ZrGeO₄ (Cmmm), uniaxial strain ε = -2.25% along [100]
functional: r²SCAN
E_strain: 6.730 meV atom⁻¹
uniaxial normal stress (compression negative): -8.245 GPa

Ca₃As₂P (P6̄2m), +1.5% [0001] uniaxial strain, lateral dimensions fixed
functional: rVV10
D(E) averaged from about 0.4 eV below to about 0.4 eV above E_F: 0.095 states/eV per atom

AlCuRuPt (P4₂/mmc)
functional: r²SCAN
remark: doubtful
enthalpy of formation: -0.45 eV/atom

VTiC (P4/nmm)
functional: GGA-PBEsol
bulk modulus B_0: 220 GPa

Ni₂RuMo (I4/mmm)
functional: HSE
enthalpy of formation: 0.12 eV/atom

ScRh3B2 (P6/mmm), +1.5% shear strain between [0001] and [1-100]
functional: PET-OMAD-S (machine-learned potential)
frequency of the lowest Γ-point optical mode (negative values denote imaginary frequencies): 37.29 cm-1

In3SbSe2 (I4/mmm), +2.4% uniaxial strain along [110], other dimensions held
functional: r2SCAN-L
D(E) averaged from about 0.2 eV below to about 0.2 eV above E_F: 0.323 states/eV per atom
E_strain: 3.459 meV atom⁻¹
uniaxial normal stress (compression negative): 1.812 GPa

Zn₂CdSTeSe (C2)
functional: r²SCAN
remark: without LO-TO splitting
ω_max(Γ): 283 cm-1

PbZrHf₂O₈ (I4̄)
functional: r²SCAN
crystallographic density D_x: 9.334 g/cm3
mean nearest-neighbor separation: 2.075 Å
lattice parameter along the a axis: 5.125 Å
unit-cell parameter c: 10.61 Å

In4GaP3As2 (R3m), +1.5% uniaxial strain along [11-20]
functional: r²SCAN
mean atomic volume: 25.9 Å3/atom

FeCr₂ (Cmcm)
functional: DFT-LDA
D(E) averaged from about 0.2 eV below to about 0.2 eV above E_F: 1.360 states/eV per atom
spin polarization near the Fermi level: 34.34 %
max. atomic spin moment m_s: 1.257 μ_B

B₃AsPSb (Cm)
functional: DSH+SOC
calculated energy band gap: 1.22 eV